Within PBE, LiSrAs in P4/nmm is found to have a crystal density of 3.97 g/cc and an atomisation energy per atom of 3.09 eV/atom.
K₂F₅ in C2/m was studied in r2SCAN+rVV10, where its crystal density equals 2.54 g/cc, its formation energy ΔE_cp relative to the most competing phases equals 30 meV atom⁻¹ and its atomisation energy per atom equals 2.69 eV/atom.
Sr₂Pd in Pnma was studied in r²SCAN, where its crystal density equals 4.77 g/cc, its atomisation energy per atom equals 2.97 eV/atom and its DOS at E_F equals 0.378 per eV per atom.
Fe2OCl4 in C2/c was studied in r2SCAN+U+rVV10, where its volume per atom equals 24.6 Å^3/atom.
Y₃Cu₃Sb₄ in I4̄3d was studied in G0W0@r2SCAN, where its theoretical E_g,dir − E_g (G0W0, no excitonic effects) equals 0.04 eV.
Measurements on BiCl3 (phase not stated) find a formation enthalpy of -379.1 kJ/mol (298 K). Within r2SCAN+D4, BiCl₃ (bismuth chloride) in P2₁/c is found to have a ΔH_f of -1.21 eV/atom.
Within r²SCAN, Co₂HfSi in P6₃/mmc is found to have a crystal density of 10.04 g/cc, a formation energy ΔE_cp relative to the most competing phases of 137 meV atom⁻¹, an atomisation energy per atom of 5.62 eV/atom and a DOS at E_F of 0.71 per eV per atom.
LiAuO₂ in Immm was studied in r2SCAN+rVV10, where its volume per atom equals 12.4 Å^3/atom.